DFT results

At the HSE06 level, the (100) surface of HfPt7 (I4/mmm) (7.9 Å film) (remark: doubtful: it includes the strain energy of another functional's geometry) shows a surface energy γ of 2.15 J/m^2.

According to HSE06, the (100) surface of FePt4 (I4/m) (6.1 Å film) (remark: doubtful: it includes the strain energy of another functional's geometry) has a surface energy γ of 2.16 J/m^2.

According to LDA, Ca2Al3(1 0 0) (Fdd2) (5.1 Å film) (remark: doubtful: it includes the strain energy of another functional's geometry) has a surface energy γ of 0.97 J/m^2.

According to PBEsol, Hf6GaBi2(10-10) (P-62m) (13.1 Å film) has a surface energy γ of 1.50 J/m^2.

According to PET-OMAD-S (machine-learned potential), Hf5TaC6(0 1 0) (C2/m) (4.9 Å film) has a surface energy γ of 3.76 J/m^2.

According to vdW-DF3-opt2, RhAuSn2(11-20) (P-3m1) (10.4 Å film) (remark: doubtful: it includes the strain energy of another functional's geometry) has a surface energy γ of 1.14 J/m^2.

According to LDA, Ti4SnTe8(0 0 1) (F-43m) (16.9 Å film) (remark: doubtful: it includes the strain energy of another functional's geometry) has a surface energy γ of 0.34 J/m^2.

According to MEAM (force field), Co4Cu(0001) (R-3m) (10.1 Å film) has a surface energy γ of 2.09 J/m^2.

At the HSE06 level, YScCu2O4(11-20) (P-3m1) (5.0 Å film) shows a surface energy γ of 1.08 J/m^2.

According to r2SCAN-L, HfZrMoZn(1 1 0) (P4mm) (11.9 Å film) (remark: doubtful: it includes the strain energy of another functional's geometry) has a surface energy γ of 1.88 J/m^2.

According to BEEF-vdW, Ca5ZnIn4(1 1 0) (P4/mmm) (10.7 Å film) (remark: doubtful: it includes the strain energy of another functional's geometry) has a surface energy γ of 0.64 J/m^2.

According to r2SCAN+rVV10, Sc2WBiO8(0 1 0) (Cmmm) (6.9 Å film) has a surface energy γ of 0.74 J/m^2.

At the TM level, Z-phase TaCrN(1 0 0) (7.5 Å film) (remark: doubtful: it includes the strain energy of another functional's geometry) shows a surface energy γ of 3.82 J/m^2.

According to vdW-DF2, the (10-11) surface of Ti2In2N (R-3m) (10.8 Å film) (remark: doubtful: it includes the strain energy of another functional's geometry) has a surface energy γ of 1.12 J/m^2.

At the HISS level, WIrRh(0 1 0) (P21/m) (10.8 Å film) (remark: doubtful: it includes the strain energy of another functional's geometry) shows a surface energy γ of 3.03 J/m^2.

According to HSE06, Ag4CuIn(0 1 0) (Amm2) (7.4 Å film) (remark: doubtful: it includes the strain energy of another functional's geometry) has a surface energy γ of 0.81 J/m^2.